## LiTm<sub>2</sub>PS<sub>2</sub> (space group P-3m1)
r2SCAN meta-GGA results
remark: 4f moments left out
net spin moment: 0.00 μ_B/atom

## NiRuAl<sub>2</sub> (space group Fm-3m)
r2SCAN meta-GGA results
net spin moment: 0.00 μ_B/atom

## ZnFe2(SeO4)4 (space group P-1)
r2SCAN+U results
remark: the magnetic order is undecided
net spin moment: 0.00 μ_B/atom

## ZrSiAs (space group P4/nmm)
r2SCAN meta-GGA results
net spin moment: 0.00 μ_B/atom

## Sn<sub>2</sub>O(SO<sub>4</sub>) (space group P-42<sub>1</sub>c)
r2SCAN meta-GGA results
net spin moment: 0.00 μ_B/atom

## Sr<sub>11</sub>HgZn<sub>24</sub>O<sub>36</sub> (space group P2/m)
HSE06 hybrid DFT results
net spin moment: 0.00 μ_B/atom

## Fe<sub>3</sub>Al<sub>2</sub>CO<sub>2</sub> (space group P-3m1)
r2SCAN meta-GGA results
remark: the magnetic order is undecided
net spin moment: 1.10 μ_B/atom

## Mg6CdO7 (space group R-3m)
r2SCAN meta-GGA results
net spin moment: 0.00 μ_B/atom

## beta-Ag<sub>2</sub>MoO<sub>4</sub>
r2SCAN+U+rVV10 results
net spin moment: 0.00 μ_B/atom

## CsRbHf<sub>4</sub>Zr<sub>4</sub>N<sub>10</sub> (space group Pmma)
r2SCAN+rVV10 results
net spin moment: 0.00 μ_B/atom

## NaNi<sub>2</sub>CoO<sub>4</sub> (space group Cmmm)
r2SCAN+U+rVV10 results
net spin moment: 0.00 μ_B/atom

## GaMo<sub>7</sub>Si<sub>15</sub>AsO<sub>48</sub> (space group P1)
r2SCAN+U results
remark: the magnetic order is undecided
net spin moment: 0.03 μ_B/atom

## RbNa<sub>2</sub>Th<sub>6</sub>Mg<sub>8</sub>P<sub>8</sub>N<sub>6</sub>H (space group R3m)
r2SCAN+rVV10 results
net spin moment: 0.00 μ_B/atom

## BeS (space group R3m)
HSE06+D3 results
net spin moment: 0.00 μ_B/atom

## AmF<sub>2</sub> (space group Pnma)
r2SCAN meta-GGA results
net spin moment: 0.00 μ_B/atom

## LiBiO<sub>3</sub> (space group Pccn)
HSE06 hybrid DFT results
net spin moment: 0.00 μ_B/atom

## HfNbTe<sub>4</sub> (space group P2/m)
r2SCAN meta-GGA results
remark: the magnetic order is undecided
net spin moment: 0.16 μ_B/atom

## Mo2TcGe3Si3 (space group P212121)
r2SCAN meta-GGA results
net spin moment: 0.00 μ_B/atom

## Sc4MgCu4Zn (space group P4/m)
r2SCAN meta-GGA results
net spin moment: 0.00 μ_B/atom

## KHf<sub>20</sub>Ta<sub>6</sub>C<sub>24</sub>Se<sub>4</sub> (space group Pm)
r2SCAN meta-GGA results
net spin moment: 0.00 μ_B/atom

## NbMo<sub>4</sub>As<sub>4</sub> (space group I4/m)
r2SCAN+rVV10 results
net spin moment: 0.00 μ_B/atom

## Mg<sub>3</sub>Cu<sub>2</sub> (space group P4<sub>1</sub>32)
r2SCAN meta-GGA results
net spin moment: 0.00 μ_B/atom

## Sr6PbGeO2 (space group Pmc21)
r2SCAN meta-GGA results
net spin moment: 0.00 μ_B/atom

## ScNbSi (space group Pnma)
DFT (PBEsol) results
net spin moment: 0.00 μ_B/atom